{"compound": "gas-phase dissociation BPhCl2 → BCl2 + Ph", "method": "B2GP-PLYP-D3(BJ)//ωB97X-D3(BJ)", "remark": "not checked against measurements", "bond dissociation energy at 0 K [eV]": 5.13}
{"compound": "gas-phase dissociation Nb(O)Et3 → Nb(O)Et2 + C2H5", "method": "B2GP-PLYP-D3(BJ)//ωB97X-D3(BJ)", "remark": "not checked against measurements", "bond dissociation energy at 0 K [eV]": 2.74}
{"compound": "gas-phase dissociation NbF5(OMe2) → NbF4(OMe2) + F", "method": "r2SCAN-D4//ωB97X-D3(BJ)", "remark": "not checked against measurements", "bond dissociation energy at 0 K [eV]": 5.68}
{"compound": "the gas-phase dissociation MoCl4(thf)2 → MoCl3(thf)2 + Cl", "system": "thf: tetrahydrofuran", "method": "PBE0-D3(BJ)//ωB97X-D3(BJ)", "remark": "not checked against measurements", "bond dissociation energy at 0 K [eV]": 2.98}